HfTiVN3 in P3m1 | DFT (PBE) (remark: doubtful) | formation energy: -1.4 eV per atom
Ca3Mn2TiO8 in P1 | PBE+U | formation energy: -2.9 eV per atom
NbTiN2 in P-6 | SevenNet-l3i5 (machine-learned potential) | formation energy: -1.3 eV per atom
AgGaSSe in No. 5, C2 order | RPBE | formation energy: -0.5 eV per atom